First-principles data

hydroxylated monoclinic HfO2(-111), with 2.3 terminal OH and 2.3 bridging OH per nm², surface Hf atom (bonded to 6 O, and to N of the adsorbate; 1.6 Å below the adsorbate-free surface's top heavy atom) beside the adsorbed product of the step O-Ta(NMe2)4* + H2O → O-Ta(NMe2)3(OH)* + HNMe2 (earlier: Ta(NMe2)5 binds at O-H and loses NMe2 as HNMe2), coverage 0.76 per nm² by r2SCAN ΔSCF on r2SCAN+rVV10 geometries (remark: its lab check passed, but had no case like this; the product may have lower forms; less sure for a transition metal in a compound) => Hf 4f7/2 core-level shift with respect to the substrate line -0.10 eV, Hf 4f7/2 initial-state shift vs. the substrate line -0.07 eV, relaxation contribution to the Hf 4f7/2 chemical shift with respect to the substrate peak -0.03 eV